crystal; space group; method; formation enthalpy [eV atom⁻¹]
InSn; P63/mmc; DFT (r2SCAN); 0.1
MgNb2Co3Sb3; Imm2; DFT (r2SCAN); -0.4